Computed values

At the DFT (r2SCAN) level, B on Be's site next to Li on Be's site in wurtzite BeO [P63mc] (charge 0, Cs symmetry) shows a minimum B-O bond distance at the defect site of 1.455 angstrom, an average distance between the defect Li atom and 4 neighboring O atoms of 1.811 angstrom and a total spin magnetic moment of 0 μB.
At the HSE06 at r2SCAN's lattice level, a complex of B substituting for Mg and B substituting for Mg (B<sub>Mg</sub>–B<sub>Mg</sub>) in rock-salt MgO (charge 0, C2 symmetry) (remark: the structure may be metastable in r2SCAN) shows a minimum B-O bond distance at the defect site of 1.493 angstrom and a 2nd-shortest B-O bond distance at the defect site of 1.494 angstrom.
According to HSE06 at r2SCAN's lattice, B on C's site next to interstitial O in 4H-SiC [P63mc] (4H polytype, charge +1, Cs symmetry) has a B–O bond length at the defect of 1.377 angstrom.